{"compound": "S-for-Si substitution in layer 2 of a-Ti0.50Si0.50/Si interface sample 11 (site 1, NN: 1 Ti + 4 Si)", "method": "DFT-r2SCAN", "volume added by the dopant [Å³]": 6.16, "energy left once the dopant is taken out [eV]": 0.00089, "volume change left once the dopant is taken out, in size [Å³]": 0.064}
{"compound": "Si0.5Ge0.5/amorphous Ti0.50(Si,Ge)0.50 interface (sample 1) with Ga in place of Si at site 1 of layer 4 (neighboring atoms: 2 Ge and 2 Si)", "method": "DFT-r2SCAN", "volume added by the dopant [Å³]": 1.81, "energy left once the dopant is taken out [eV]": 0.00097, "volume change left once the dopant is taken out, in size [Å³]": 0.15}